Computed values

vdW-DF2 run on LaIr₄Se₈ (space group R3̄m) finished: electronic DOS in a window of about ±0.4 eV centered on the Fermi energy = 0.465 states/eV per atom
r2SCAN+rVV10 run on Ti₂CrIr (space group P4/mmm), neutral Ti antisite on the Ir site (Ti_Ir), 32-atom simulation cell (remark: doubtful: the average over energy may be far from the value at the Fermi level itself, and can even change the other way) finished: electronic DOS in a window of about ±0.4 eV centered on the Fermi energy = 0.947 states/eV per atom
PBEsol+D3(BJ) run on CaSb (space group P63/mmc) finished: calculated electronic band gap = 0.00 eV
GGA-PBEsol run on PdAg3 (space group P63/mmc), Pt substituting for Ag, 1 in 18 finished: electronic DOS in a window of about ±0.4 eV centered on the Fermi energy = 0.340 states/eV per atom
GGA-PBEsol run on Ag₅Al (space group Cmmm), neutral missing Ag atom (v_Ag) (site 3 of 3), 36-atom cell, Ag-rich growth conditions finished: E_form = 0.95 eV
TM run on Sc4Ru3Pd (space group P4/mmm) finished: electronic DOS in a window of about ±0.4 eV centered on the Fermi energy = 0.587 states/eV per atom
r2SCAN meta-GGA run on Ta₂Mo₂CN₃ (space group P3m1), W substitutional on Mo (W_Mo) (next to 3 C and 3 N), W doping level: 25% finished: a = 2.906 Å, cell length c = 11.56 Å, average nearest-neighbor distance at the 6-coordinate dopant site = 2.211 Å, atomic volume change ΔΩ/Ω_0 = -0.011 %
evGW@r2SCAN run on La₄Cu₄O₄SSe₃ (space group P4mm), neutral missing O atom (v_O), 32-atom simulation cell (remark: doubtful) finished: calculated widest band gap in the vicinity of the Fermi level = 2.210 eV
PET-MAD-S 1.6+D3(BJ) (machine-learned potential) run on MgCuP (space group P6₃mc) finished: bulk modulus B = 97 GPa
GGA-PBEsol run on Mg₂ScWO₆ (space group R3), Sr substitutional on Mg (Sr_Mg) (site 2 of 2), on 1 of 8 sublattice sites finished: electronic DOS in a window of about ±0.4 eV centered on the Fermi energy = 0.532 states/eV per atom
GGA-PBEsol run on Ba₄Cu₈Te₃Se₅ (space group Pm) finished: formation energy = -0.81 eV per atom
PET-MAD-S 1.6 (machine-learned potential) run on ZrWN₂ (space group P6̄) finished: formation energy = -1.08 eV per atom
r2SCAN+rVV10 run on Na₂NiH₄ (space group I4/mmm), Pd substitutional on Ni (Pd_Ni), on 1 of 9 sublattice sites finished: electronic DOS in a window of about ±0.4 eV centered on the Fermi energy = 0.150 states/eV per atom
r2SCAN+rVV10 run on Ag₂PbMnCl₆ (space group R3̄) finished: magnetic moment per atom = 0.50 μ_B/atom
DFT-LDA run on (100)-oriented IrGe surface (space group Pnma), 8.3 Å slab finished: workfunction = 5.07 eV
HSE06 hybrid DFT run on PdAgCu₄Sn₂ (space group Pm), neutral missing Cu atom (v_Cu) (site 3 of 4), 32-atom simulation cell finished: electronic DOS in a window of about ±0.4 eV centered on the Fermi energy = 0.263 states/eV per atom
r2SCAN meta-GGA run on CuAg3Cd2Ge2Te8 (space group C2) finished: ΔE_mix vs. I4̄2m Cu₂CdGeTe₄ and I4̄2m Ag₂CdGeTe₄ = 2.623 meV per atom
PET-OMat-S (machine-learned potential) run on Ca₂RuRh₃Si₄ (space group P4̄m2), Au substitutional on Rh (Au_Rh) (site 2 of 3), on 1 of 12 sublattice sites finished: substitution energy = 1.60 eV
HSE06 hybrid DFT run on (101̄0)-oriented GaBiTe₂ surface (space group R3̄m), 7.6 Å slab finished: electron affinity = 4.13 eV
optPBE-vdW run on MgCdZnSe₃ (space group P3m1), neutral missing Mg atom (v_Mg), 54-atom cell, chemical potentials of the pure elements (remark: doubtful: it includes the strain energy of another functional's geometry) finished: E_form = 4.53 eV
r2SCAN meta-GGA run on RuAl₂ (space group I4/mmm), Rh substitutional on Al (Rh_Al), on 1 of 18 sublattice sites finished: a = 3.069 Å, cell length c = 8.798 Å, average nearest-neighbor distance at the 14-coordinate dopant site = 2.818 Å, atomic volume change ΔΩ/Ω_0 = 0.672 %
r2SCAN meta-GGA run on paratellurite (TeO₂), Ir substitutional on Te (Ir_Te), Ir doping level: 12.5% finished: net spin magnetic moment per cell = 1 μ_B, maximum local spin moment = 0.497 μ_B
DFT-LDA run on (101)-oriented MgHf₂Ir₃ surface (space group P4/mmm), 9.0 Å slab (remark: doubtful: it includes the strain energy of another functional's geometry) finished: surface energy γ = 2.86 J/m2
r2SCAN meta-GGA run on FePt₂Ni (space group P4/mmm), Mn substitutional on Ni (Mn_Ni), on 1 of 8 sublattice sites finished: electronic DOS in a window of about ±0.4 eV centered on the Fermi energy = 0.643 states/eV per atom, near-E_F spin polarization = -56.65 %, net spin magnetic moment per cell = 44.11 μ_B, maximum local spin moment = 3.986 μ_B
GGA-PBEsol run on (100)-oriented SrCuSF surface (space group P4/nmm), 5.8 Å slab finished: surface energy γ = 0.72 J/m2
r2SCAN meta-GGA run on Co₃PdNi₂ (space group P6̄m2) finished: formation energy = 0.07 eV per atom
rMS-RPBEl run on Ga₃AlN₂As₂ (space group Pm), neutral Al antisite on the As site (Al_As) (next to 4 Ga), 32-atom simulation cell finished: electronic DOS in a window of about ±0.4 eV centered on the Fermi energy = 0.099 states/eV per atom
HSEsol run on (001)-oriented Ta₄Mo surface (space group I4/mmm), 8.2 Å slab finished: electronic DOS in a window of about ±0.2 eV centered on the Fermi energy = 0.720 states/eV per atom
WC run on LiCaSn (space group P-6m2), (11-20) surface, 9.7 Å film finished: VBM depth below vacuum = 3.02 eV
GGA-PBEsol run on (010)-oriented Sc₂MnC₂ surface (space group C2/m), 9.3 Å slab finished: surface energy γ = 1.56 J/m2
r2SCAN meta-GGA run on Ca₂CoSn₈ (space group P4/mmm), neutral Sn antisite on the Ca site (Sn_Ca), 33-atom simulation cell finished: mean outward relaxation of the nearest neighbours around the defect = 0.012 Å, maximum change in position of a host atom = 0.228 Å
r2SCAN meta-GGA run on CuAgCdGeS₂Se₂ (space group C2) finished: ΔE_mix vs. Fmm2 Cu₂CdGeS₂Se₂ and Fmm2 Ag₂CdGeS₂Se₂ = 0.588 meV per atom